Fe<sub>2</sub>VO<sub>3</sub>(PO<sub>4</sub>) (Cm, monoclinic) / r²SCAN+U / field gradient Vzz (Fe) 18.8 ×10²¹ V/m² / field gradient's asymmetry (Fe) 0.39 / field gradient Vzz (V) 9.00 ×10²¹ V/m² / field gradient's asymmetry (V) 0.39 / quadrupole coupling size (V) 11.3 MHz / highest NQR line (V) 2.39 MHz
CaMg<sub>3</sub>Zn<sub>3</sub> (P6<sub>3</sub>/m, hexagonal) / DFT (r2SCAN) / bulk modulus 41 GPa
double perovskite La<sub>2</sub>MnCrO<sub>6</sub> / r²SCAN+U / largest spin moment within a sphere 3.26 μB / mean spin splitting in the top 1 eV of filled states 0.022 eV / mean spin splitting in the bottom 1 eV of empty states 0.011 eV / best other order less best altermagnet 2.9 meV per magnetic atom
ScCoNiSn (F-43m) / DFT (r2SCAN) / sizes of spin moments (with spin-orbit coupling, Co) 1.58 μB / sizes of spin moments (with spin-orbit coupling, Ni) 0.57 μB / net spin moment (with spin-orbit coupling) 1.97 μB per formula unit
MgZnBi (C2/m) / r²SCAN+rVV10 / reflectance (450 nm) 63 % / reflectance (550 nm) 57 % / reflectance (633 nm) 57 % / reflectance (650 nm) 57 %
YHf<sub>2</sub>N<sub>3</sub> (Immm, orthorhombic) / DFT (r2SCAN) / volume 12.4 Å³ per atom
Sr<sub>3</sub>B<sub>6</sub>O<sub>11</sub>(OH)<sub>2</sub> (P-1, triclinic) / DFT (r2SCAN) / bulk over shear modulus 2.06 / longitudinal sound speed 6.46 km/s / transverse sound speed 3.51 km/s / mean sound speed 3.92 km/s / Debye temperature 534 K / minimum lattice thermal conductivity 1.6 W/(m K)
MgCoMnF<sub>6</sub> (P-31c, trigonal) / r²SCAN+U / shear modulus 39.3 GPa / Young's modulus 104 GPa / Poisson ratio 0.32 / density 3.95 g/cm³ / hydrostatic bulk modulus 93.0 GPa / universal anisotropy index 0.53